Simulation summary

We ran MACE-MPA-0 (machine-learned potential) on Mg₂LaTaO₆ in C2/m and found that its bulk modulus is 126 GPa.
When Zr2Ni2GeSi in P4mm is calculated with r²SCAN, the density is 7.182 g/cm³, the mean distance to the nearest neighbour is 2.512 Å, the lattice constant a is 3.803 Å, the lattice constant c is 6.402 Å and the mean distance from the Zr site to its 13 nearest neighbours is 3.009 Å.